* Ni₃Sn₂Bi₂ (Cm, No. 8): DFT-LDA density of states within about 0.2 eV of the Fermi energy 0.453 states/eV per atom
* Pt₃NiSi₄ (Cmc2₁, No. 36): LAK density of states within about 0.4 eV of the Fermi energy 0.237 states/eV per atom
* ordered Cd₀.₅Zn₀.₅S (P3m1, No. 156), biaxially strained by +4.5% in the (112̄0) plane, cell otherwise fixed: DFT (PBEsol) harmonic mean of the directional hole effective masses 0.389 mₑ, strain-induced change in total energy 38.15 meV per atom, average in-plane normal stress (+ tensile, − compressive) 5.878 GPa
* TaV₂CN₂ (P3m1, No. 156), in the unit cell of TaNb₂CN₂: DFT (PBE) net magnetization 0.03 μB/atom
* RuNi₂Cu (Cmmm, No. 65): MACE-MPA-0 (machine-learned potential) (remark: without LO-TO splitting) highest Γ-point phonon frequency 242 cm^-1
* ordered W₀.₅Mo₀.₅Se₀.₂₅Te₁.₇₅ (Pm, No. 6), -1% (001) biaxial strain: PBE+D3(BJ) longest Mo–neighbour distance in the first coordination sphere 2.822 angstrom, strain component in the direction normal to (001) 1.566 %
* LiCaAlF₆ (P3̄1m, No. 162): DFT (PBE) ΔE vs. P3̄1c order 320.3 meV per atom
* ordered Ga₀.₂Al₀.₈N (R3m, No. 160): DFT-LDA harmonic mean of the directional hole effective masses 0.805 mₑ
* Ni₃Si (Pm3̄m, No. 221): vdW-DF-C09 incompressibility 230 GPa
* Sr2TiTaO6 (P4/mmm), +3% uniaxial strain along [100], other dimensions held: PBE+rVV10L density of states within about 0.2 eV of the Fermi energy 0.235 states/eV per atom
* Ti₂NbTa₂C₅ (Imm2, No. 44): r2SCAN meta-GGA E_form -0.89 eV per atom
* B2 MnNi, biaxially strained by +2.4% in the (110) plane, cell otherwise fixed: DFT (PBEsol) (remark: not the ground state) net magnetization 0.00 μB/atom
* HfTi3Si3Ge (Pm), +1% uniaxial strain along [001]: DFT (PBE) volume per atom 15.9 Å³ per atom
* LaNaTa₂O₇ (I4̄m2, No. 119): DFT (PBE) volume per atom 15.1 Å³ per atom
* Ag2TaNbO6 (C2/c): DFT (PBE) me* 0.78 mₑ
* wurtzite AlAs: HSE06 hybrid DFT calculated lowest direct bandgap 2.518 eV; vs expt.: AlAs (F-43m): smallest direct gap = 3.01 eV (300 K)